Calculated properties

BLYP gives AlIn3P2AsSb (Pmm2) an energy of mixing from In4P2AsSb and Al4P2AsSb in the Pmm2 structure of 11.51 meV/atom.